Calculated properties

Calculations on the reaction MoCp(CO)(NO)* → MoCp(NO)* + CO* on Mo(321) with harmonic transition-state theory on rev-vdW-DF2 (remark: this method missed its lab check on barriers; the barrier may be far too high, as the path may not begin at the reactant's lowest pose; only an estimate, as no saddle converged) yield a log10(kf/s⁻¹) at 200 °C of 7.0, a log10(kf/s⁻¹) at 300 °C of 7.9, a log10(kf/s⁻¹) at 400 °C of 8.6 and a log10 kb (s⁻¹ per site, unit coverages) at 300 °C of 7.1.
Calculations on the reaction Ru(dmbd)(CO)3* → Ru(CO)3* + dmbd* on Ru(0001) precovered with 10.1 H per nm² (1.59 nm² cell, dmbd: 2,3-dimethylbutadiene) with harmonic transition-state theory on rev-vdW-DF2 (remark: this method missed its lab check on clean surfaces' barriers; the search may have missed a lower arrangement of the layer; a lower path may have been missed; only an estimate, as no saddle converged; may be too fast, as any rise to the separated fragments isn't counted) yield a log10(kf/s⁻¹) at 200 °C of 4.3, a log10(kf/s⁻¹) at 300 °C of 6.1, a log10(kf/s⁻¹) at 400 °C of 7.4 and a log10 of the reactive uptake coefficient at 300 °C, excluding site blocking by the layer of 0.0.
With harmonic transition-state theory on rev-vdW-DF2, we obtain for the reaction of adsorbed Zn(C2H5)2 with adsorbed IrCl(CO)3 to form adsorbed Zn(C2H5)2Cl and Ir(CO)3 on Ir(111) (remark: this method missed its lab check on barriers; a reactant or product has no intact minimum; further bonds break past the saddle) a log10 of the site-normalized forward rate constant in s⁻¹ at unit coverages, 200 °C of 12.6, a log10 of the site-normalized forward rate constant in s⁻¹ at unit coverages, 300 °C of 12.6 and a log10 of the site-normalized forward rate constant in s⁻¹ at unit coverages, 400 °C of 12.6.
Calculations on the dissociation of adsorbed NH into adsorbed H and N on Rh(111) with 4.0 preadsorbed C atoms per nm² (supercell area of 1.01 nm²) with harmonic transition-state theory on optB88-vdW//rev-vdW-DF2 (remark: the same calculation in rev-vdW-DF2 missed its lab check on clean surfaces' barriers; the layer rearranges into a higher form than its reference, and a lower one may exist) yield a log10(kf/s⁻¹) at 200 °C of 1.4, a log10(kf/s⁻¹) at 300 °C of 3.5 and a log10(kf/s⁻¹) at 400 °C of 5.0.